HSE06 with independent particles, at 248 nm predicts that Ga1 O3 Si1 [P-31m] has a birefringence Δn at 248 nm from the HSE06 band structure (for a photon energy below the direct gap) of 0.149 and a real part of the refractive index at 248 nm from HSE06 bands (provided the direct gap exceeds the photon energy) of 1.96.